Calculated properties

| crystal | symmetry | functional | result |
|---|---|---|---|
| MgCdGe2As4 | I-4, #82 | r²SCAN+rVV10 | mean force-constant self-term for Mg 98 N/m; mean force-constant self-term for Cd 92 N/m; mean force-constant self-term for Ge 184 N/m; mean force-constant self-term for As 157 N/m |
| Y2CuP2O | C2/m, #12 | r2SCAN | mean force-constant self-term for Y 162 N/m; mean force-constant self-term for Cu 82 N/m; mean force-constant self-term for P 142 N/m; mean force-constant self-term for O 160 N/m |
| ZrRu3C | Pm-3m | r2SCAN | mean force-constant self-term for Zr 147 N/m; mean force-constant self-term for Ru 222 N/m; mean force-constant self-term for C 259 N/m |
| CsMnGa2(PO4)3·2H2O | C2/c, #15 | r²SCAN+U | mean force-constant self-term for Cs 37 N/m; mean force-constant self-term for Mn 155 N/m; mean force-constant self-term for Ga 331 N/m; mean force-constant self-term for H 269 N/m; mean force-constant self-term for P 1019 N/m; mean force-constant self-term for O 387 N/m |
| Sm2OS2 | P21/c, #14 | r2SCAN | mean force-constant self-term for Sm 167 N/m; mean force-constant self-term for O 158 N/m; mean force-constant self-term for S 103 N/m |
| CuInO(PO4) | Pnma, #62 | r2SCAN | mean force-constant self-term for Cu 208 N/m; mean force-constant self-term for In 267 N/m; mean force-constant self-term for P 990 N/m; mean force-constant self-term for O 318 N/m |
| Sr2CaRhO6 | P21/c, #14 | r2SCAN | mean force-constant self-term for Sr 94 N/m; mean force-constant self-term for Ca 169 N/m; mean force-constant self-term for Rh 603 N/m; mean force-constant self-term for O 165 N/m |
| Sr3UZr2N6 | C2/m, #12 | r2SCAN | mean force-constant self-term for Sr 128 N/m; mean force-constant self-term for U 370 N/m; mean force-constant self-term for Zr 204 N/m; mean force-constant self-term for N 135 N/m |
| Cs5Br4Cl | Immm, #71 | r²SCAN+rVV10 | mean force-constant self-term for Cs 27 N/m; mean force-constant self-term for Br 26 N/m; mean force-constant self-term for Cl 22 N/m |
| Sc4SeS5 | C2/m, #12 | r2SCAN | mean force-constant self-term for Sc 129 N/m; mean force-constant self-term for Se 114 N/m; mean force-constant self-term for S 113 N/m |
| CaMg2VF8 | Cmmm, #65 | r²SCAN+U | mean force-constant self-term for Ca 188 N/m; mean force-constant self-term for Mg 178 N/m; mean force-constant self-term for V 256 N/m; mean force-constant self-term for F 114 N/m |
| GdRuO4 | P-1, #2 | r2SCAN | mean force-constant self-term for Gd 198 N/m; mean force-constant self-term for Ru 484 N/m; mean force-constant self-term for O 196 N/m |
| MnCr2O8 | P-3, #147 | r²SCAN+U+rVV10 | mean force-constant self-term for Mn 403 N/m; mean force-constant self-term for Cr 925 N/m; mean force-constant self-term for O 276 N/m |
| Cu2InAlS4 | I-4, #82 | r2SCAN | mean force-constant self-term for Cu 57 N/m; mean force-constant self-term for In 161 N/m; mean force-constant self-term for Al 195 N/m; mean force-constant self-term for S 158 N/m |
| CaRh2O4 | Fd-3m, #227 | r2SCAN | mean force-constant self-term for Ca 151 N/m; mean force-constant self-term for Rh 473 N/m; mean force-constant self-term for O 223 N/m |
| La4Co3MnO12 | P-1, #2 | r²SCAN+U | mean force-constant self-term for La 163 N/m; mean force-constant self-term for Co 295 N/m; mean force-constant self-term for Mn 445 N/m; mean force-constant self-term for O 153 N/m |
| CuCrHfS4 | Imma, #74 | r2SCAN | mean force-constant self-term for Cu 72 N/m; mean force-constant self-term for Cr 164 N/m; mean force-constant self-term for Hf 172 N/m; mean force-constant self-term for S 152 N/m |
| Zr2Se | Pnnm, #58 | r2SCAN | mean force-constant self-term for Zr 150 N/m; mean force-constant self-term for Se 157 N/m |
| KAu(IO3)4 | P1, #1 | r2SCAN | mean force-constant self-term for K 38 N/m; mean force-constant self-term for Au 486 N/m; mean force-constant self-term for I 572 N/m; mean force-constant self-term for O 219 N/m |
| MgAlO(PO4) | P21/c, #14 | r2SCAN | mean force-constant self-term for Mg 166 N/m; mean force-constant self-term for Al 478 N/m; mean force-constant self-term for P 1062 N/m; mean force-constant self-term for O 367 N/m |
| KSbO3 | Fd-3m | r2SCAN | mean force-constant self-term for K 64 N/m; mean force-constant self-term for Sb 551 N/m; mean force-constant self-term for O 222 N/m |
| SrMg2BiSb | P3m1, #156 | r²SCAN+rVV10 | mean force-constant self-term for Sr 57 N/m; mean force-constant self-term for Mg 67 N/m; mean force-constant self-term for Bi 90 N/m; mean force-constant self-term for Sb 91 N/m |
| Y3BiRu4O14 | R-3m | r2SCAN | mean force-constant self-term for Y 184 N/m; mean force-constant self-term for Bi 170 N/m; mean force-constant self-term for Ru 436 N/m; mean force-constant self-term for O 192 N/m |
| Y4N2SeS2 | C2/m, #12 | r2SCAN | mean force-constant self-term for Y 184 N/m; mean force-constant self-term for N 194 N/m; mean force-constant self-term for Se 128 N/m; mean force-constant self-term for S 96 N/m |